Rb11Ag3O5 (C2/m) by r2SCAN+rVV10 → density ρ 4.64 g/cc, energy relative to the most stable decomposition products 35 meV atom⁻¹, E_coh per atom 2.58 eV atom⁻¹, electronic DOS g(EF) 0.07 per eV per atom
HfMo6S8 (R-3, no. 148) by r²SCAN → density ρ 6.45 g/cc, energy relative to the most stable decomposition products 44 meV atom⁻¹, E_coh per atom 5.15 eV atom⁻¹
Sr3Ni2O5 (Immm) by r2SCAN+U → density ρ 5.64 g/cc, energy relative to the most stable decomposition products 96 meV atom⁻¹
NbSI2 (C2, no. 5) by r2SCAN+D4 → density ρ 4.88 g/cc, energy relative to the most stable decomposition products 132 meV atom⁻¹
SnGeTeSe (P21/m, no. 11) by r2SCAN+rVV10 → density ρ 6.01 g/cc, energy relative to the most stable decomposition products 34 meV atom⁻¹, E_coh per atom 3.40 eV atom⁻¹
Heusler DyPd2Sn by r²SCAN → density ρ 10.71 g/cc, energy relative to the most stable decomposition products 18 meV atom⁻¹, electronic DOS g(EF) 0.46 per eV per atom
Sc3Zr2N5 (C2/m, no. 12) by r²SCAN → density ρ 5.53 g/cc, energy relative to the most stable decomposition products 4 meV atom⁻¹, E_coh per atom 6.86 eV atom⁻¹, electronic DOS g(EF) 0.21 per eV per atom
GaVO4 (P212121) by r²SCAN → density ρ 3.02 g/cc, energy relative to the most stable decomposition products 36 meV atom⁻¹, E_coh per atom 5.44 eV atom⁻¹
ScMg8N2 (P-3m1, no. 164) by r²SCAN → density ρ 2.19 g/cc, energy relative to the most stable decomposition products 33 meV atom⁻¹, E_coh per atom 3.05 eV atom⁻¹, electronic DOS g(EF) 0.23 per eV per atom
V3Si2N6 (R3m, no. 160) by r²SCAN → density ρ 4.61 g/cc, energy relative to the most stable decomposition products 91 meV atom⁻¹, E_coh per atom 5.93 eV atom⁻¹, electronic DOS g(EF) 0.35 per eV per atom
Ru2GeSi (P21) by r²SCAN → density ρ 9.20 g/cc, energy relative to the most stable decomposition products 18 meV atom⁻¹, E_coh per atom 5.73 eV atom⁻¹
HfNb2Sn (P42/mmc, no. 131) by r²SCAN → density ρ 10.22 g/cc, energy relative to the most stable decomposition products 64 meV atom⁻¹, E_coh per atom 5.82 eV atom⁻¹, electronic DOS g(EF) 1.25 per eV per atom
LuPtH (P63/mmc) by r2SCAN+rVV10 → density ρ 13.66 g/cc, energy relative to the most stable decomposition products 411 meV atom⁻¹, E_coh per atom 4.97 eV atom⁻¹
TiSn3O6 (R3, no. 146) by r²SCAN → density ρ 4.91 g/cc, energy relative to the most stable decomposition products 69 meV atom⁻¹, E_coh per atom 5.20 eV atom⁻¹
Re2CoGaGe4 (P-4n2, no. 118) by r²SCAN → density ρ 10.91 g/cc, energy relative to the most stable decomposition products 133 meV atom⁻¹, E_coh per atom 4.65 eV atom⁻¹
M'-dysprosium orthotantalate by r²SCAN → density ρ 9.24 g/cc, energy relative to the most stable decomposition products -71 meV atom⁻¹